Computed values

With SCAN+rVV10, we obtain for a neutral magnesium vacancy defect (VMg) (site 2 of 3) in Ta3Mg5N8 in R-3m, rhombohedral (32-atom cell) a density of states within about 0.4 eV of the Fermi energy of 0.001 states/eV per atom.
Calculations on a neutral Ru vacancy (next to 12 Mn, 3 Nb and 1 Ru) in NbMn8Ru3 in P3m1 (36-atom cell) with r²SCAN+rVV10 yield a density of states within about 0.4 eV of the Fermi energy of 1.081 states/eV per atom.
With r²SCAN, we obtain for a chlorine substitutional on oxygen (ClO) (site 1 of 2) in Cu4O3 in I41/amd, tetragonal (1 in 12) a density of states within about 0.4 eV of the Fermi energy of 0.265 states/eV per atom, an electron spin polarization in an energy window around E_F of -37.52 %, a M_tot per cell of 6.878 Bohr magnetons and a maximum site-projected spin moment of 0.612 Bohr magnetons.
Calculations on a nickel substitutional on cobalt (NiCo) (site 5 of 7) in CuCo in P3m1, trigonal (14.3% Ni) with HSE06 (remark: doubtful: the cell isn't fully relaxed) yield a density of states within about 0.4 eV of the Fermi energy of 0.326 states/eV per atom, an electron spin polarization in an energy window around E_F of -28.92 %, a M_tot per cell of 12.98 Bohr magnetons and a maximum site-projected spin moment of 2.159 Bohr magnetons.